DFT results

Q: What does DFT (r2SCAN) give for orthorhombic Ge2N3H (space group Cmc21) (remark: without LO-TO splitting)?
A: The highest-frequency Γ mode without LO–TO splitting is 3452 1/cm.

Task: estimate the hybrid DFT (HSE06) result for cubic PtSiS (space group P213).
Answer: calculated energy gap 1.9 eV

Q: What does phonons alone in PBEsol, with the spins held in order, at 300 K give for C15 HfFe2 (space group Fd-3m)?
A: The phonon-limited electrical resistivity at 300 K is 19.89 μΩ cm and the phonon-limited electron mean free path at 300 K is 6.0 nm.

Task: estimate the DFT (r2SCAN) result for hexagonal Ba2PdGe3 (space group P6/mmm).
Answer: magnetic moment 0.0 μB/atom